Calculated properties

r²SCAN-L gives a Cd atom occupying an In lattice site (Cd_In) in Yb₂Pd₂In intermetallic (space group P4/mbm, #127) (1 in 6) (remark: doubtful) a DOS near EF (about ±0.4 eV) of 0.360 states/eV per atom.
rev-vdW-DF2 gives a (010) slab of Bi₃SeS₃ (space group P2₁/m, #11) (9.6 Å film) a calculated band gap of 0.00 eV.